Computed values

compound; symmetry; functional; remark; result
trigonal FrLuMo2O8; P-3m1; r2SCAN+U; -; "maximum phonon wavenumber 977 cm⁻¹; phonon band centre 341 cm⁻¹; first-moment Debye temperature 653 K; widest phononic band gap 430 cm⁻¹; vibrational energy at 0 K 63.3 meV/atom; specific heat at constant volume at 298 K 0.322 J g⁻¹ K⁻¹"
monoclinic KMn(CN)3; P2_1/c; DFT (r2SCAN); -; "maximum phonon wavenumber 2106 cm⁻¹; phonon band centre 503 cm⁻¹; first-moment Debye temperature 966 K; widest phononic band gap 1431 cm⁻¹; vibrational energy at 0 K 93.6 meV/atom; specific heat at constant volume at 298 K 0.845 J g⁻¹ K⁻¹"
orthorhombic V3B4; Immm; DFT (r2SCAN); -; "maximum phonon wavenumber 926 cm⁻¹; phonon band centre 507 cm⁻¹; first-moment Debye temperature 973 K; widest phononic band gap 116 cm⁻¹; vibrational energy at 0 K 94.3 meV/atom; specific heat at constant volume at 298 K 0.557 J g⁻¹ K⁻¹"
monoclinic thallium(I) trithiocarbonate (Tl2CS3); C2/c; r2SCAN+rVV10; -; "maximum phonon wavenumber 920 cm⁻¹; highest LO phonon frequency at Γ 920 cm⁻¹; phonon band centre 241 cm⁻¹; first-moment Debye temperature 463 K; widest phononic band gap 373 cm⁻¹; vibrational energy at 0 K 44.8 meV/atom"
monoclinic SrCl2·2H2O; C2/c; r2SCAN+rVV10; -; "maximum phonon wavenumber 3602 cm⁻¹; highest LO phonon frequency at Γ 3602 cm⁻¹; phonon band centre 864 cm⁻¹; first-moment Debye temperature 1657 K; widest phononic band gap 1670 cm⁻¹; vibrational energy at 0 K 160.7 meV/atom"
hexagonal lithium potassium sulfate; -; DFT (r2SCAN); -; "maximum phonon wavenumber 1202 cm⁻¹; highest LO phonon frequency at Γ 1202 cm⁻¹; phonon band centre 456 cm⁻¹; first-moment Debye temperature 875 K; widest phononic band gap 359 cm⁻¹; vibrational energy at 0 K 84.8 meV/atom"
triclinic SrCaCo(PO4)2; P-1; r2SCAN+U; -; "maximum phonon wavenumber 1149 cm⁻¹; highest LO phonon frequency at Γ 1149 cm⁻¹; phonon band centre 446 cm⁻¹; first-moment Debye temperature 856 K; widest phononic band gap 284 cm⁻¹; vibrational energy at 0 K 83.0 meV/atom"
tetragonal Rb3Mn2Cl7; I4/mmm; r2SCAN+U+rVV10; -; "maximum phonon wavenumber 299 cm⁻¹; highest LO phonon frequency at Γ 292 cm⁻¹; phonon band centre 125 cm⁻¹; first-moment Debye temperature 240 K; widest phononic band gap 0 cm⁻¹; vibrational energy at 0 K 23.2 meV/atom"
trigonal YCrSeO6; P-31c; r2SCAN+U; -; "maximum phonon wavenumber 750 cm⁻¹; phonon band centre 413 cm⁻¹; first-moment Debye temperature 792 K; widest phononic band gap 40 cm⁻¹; vibrational energy at 0 K 76.8 meV/atom; specific heat at constant volume at 298 K 0.505 J g⁻¹ K⁻¹"
monoclinic Cu2Al2TeS3; C2; DFT (r2SCAN); -; "maximum phonon wavenumber 468 cm⁻¹; highest LO phonon frequency at Γ 468 cm⁻¹; phonon band centre 223 cm⁻¹; first-moment Debye temperature 428 K; widest phononic band gap 47 cm⁻¹; vibrational energy at 0 K 41.5 meV/atom"
A15 Zr3Sn; Pm-3n; DFT (r2SCAN); -; "maximum phonon wavenumber 240 cm⁻¹; phonon band centre 127 cm⁻¹; first-moment Debye temperature 243 K; widest phononic band gap 0 cm⁻¹; vibrational energy at 0 K 23.6 meV/atom; specific heat at constant volume at 298 K 0.246 J g⁻¹ K⁻¹"
rhombohedral AgAsS2; R-3; DFT (r2SCAN); -; "maximum phonon wavenumber 391 cm⁻¹; highest LO phonon frequency at Γ 388 cm⁻¹; phonon band centre 171 cm⁻¹; first-moment Debye temperature 329 K; widest phononic band gap 30 cm⁻¹; vibrational energy at 0 K 31.9 meV/atom"
Ce3AlC; Pm-3m; DFT (r2SCAN); -; "maximum phonon wavenumber 352 cm⁻¹; phonon band centre 149 cm⁻¹; first-moment Debye temperature 286 K; widest phononic band gap 90 cm⁻¹; vibrational energy at 0 K 27.7 meV/atom; specific heat at constant volume at 298 K 0.257 J g⁻¹ K⁻¹"
orthorhombic Na2CoSe2; Ibam; DFT (r2SCAN); -; "maximum phonon wavenumber 256 cm⁻¹; highest LO phonon frequency at Γ 248 cm⁻¹; phonon band centre 138 cm⁻¹; first-moment Debye temperature 265 K; widest phononic band gap 0 cm⁻¹; vibrational energy at 0 K 25.7 meV/atom"
monoclinic InGa2AlO6; C2/c; DFT (r2SCAN); -; "maximum phonon wavenumber 817 cm⁻¹; highest LO phonon frequency at Γ 817 cm⁻¹; phonon band centre 400 cm⁻¹; first-moment Debye temperature 766 K; widest phononic band gap 18 cm⁻¹; vibrational energy at 0 K 74.3 meV/atom"
cubic ordered Sn0.125Ge0.875; P-43m; DFT (r2SCAN); may be too low, without LO-TO splitting; maximum phonon wavenumber 275 cm⁻¹